1. matlockite-type SrFBr: r2SCAN lowest optical phonon at the zone centre (negative if imaginary) 93.01 cm⁻¹, mean lattice thermal conductivity at 300 K 3.026 W/(m K), lattice thermal conductivity across the c axis at 300 K 3.576 W/(m K), lattice thermal conductivity along the c axis at 300 K 1.926 W/(m K), mean lattice thermal conductivity at 300 K with a single isotope of each element 3.045 W/(m K)
2. CsCl-type RhIn, (110) plane strained biaxially by +1.6%, remaining dimensions unchanged: HSE06 lowest optical phonon at the zone centre (negative if imaginary) 152.0 cm⁻¹
3. Ba4PtP (P2/m), -1% biaxial strain in the (010) plane: HSE06 lowest optical phonon at the zone centre (negative if imaginary) 47.34 cm⁻¹
4. tetragonal CdIr2Ge2 (I4/mmm): HSE06 lowest optical phonon at the zone centre (negative if imaginary) 44.25 cm⁻¹
5. In3BAs3Sb (Pmm2): HSE06 lowest optical phonon at the zone centre (negative if imaginary) 37.00 cm⁻¹
6. α-VIr (Cmmm), uniaxial [100] strain of -1%: SG4 lowest optical phonon at the zone centre (negative if imaginary) 123.8 cm⁻¹
7. hexagonal MgLaZn (P-62m): HSE06 lowest optical phonon at the zone centre (negative if imaginary) 73.63 cm⁻¹
8. hexagonal V3N (P6_322), cell parameters taken from Co3N: MACE-MPA-0 (machine-learned potential) lowest optical phonon at the zone centre (negative if imaginary) 19.82 cm⁻¹
9. cubic CsRbHgTe (F-43m): PBEsol lowest optical phonon at the zone centre (negative if imaginary) 31.32 cm⁻¹, mean electronic relative permittivity 6.572, onset of strong absorption (10 per μm) 2.030 eV, reflectance at 589 nm 39.44 %, refractive index at 589 nm 4.195, refractive index at 193 nm 1.845
10. tetragonal Sn2CuIn (P4/mmm): r2SCAN lowest optical phonon at the zone centre (negative if imaginary) -64.12 cm⁻¹
11. monoclinic CsKIn2O2 (Cm): PBEsol lowest optical phonon at the zone centre (negative if imaginary) 54.99 cm⁻¹, mean electronic relative permittivity 5.916, long-wavelength refractive index (mean over directions) 2.432
12. orthorhombic RbKAuAs (Ama2), under an applied pressure of 3 GPa: r2SCAN lowest optical phonon at the zone centre (negative if imaginary) 47.89 cm⁻¹
13. monoclinic NaLiSrBr4 (Cm), under an applied pressure of 4 GPa: HSE06 lowest optical phonon at the zone centre (negative if imaginary) 40.99 cm⁻¹
14. Hf3SeS5 (R3): rVV10 lowest optical phonon at the zone centre (negative if imaginary) 51.21 cm⁻¹
15. FeSi-type RuSi (P2_13), uniaxial [001] strain of -1.5%: CHGNet 0.3.0 (machine-learned potential) lowest optical phonon at the zone centre (negative if imaginary) 70.31 cm⁻¹
16. orthorhombic WPdCo (Cmcm): PET-OMat-S (machine-learned potential) lowest optical phonon at the zone centre (negative if imaginary) 86.43 cm⁻¹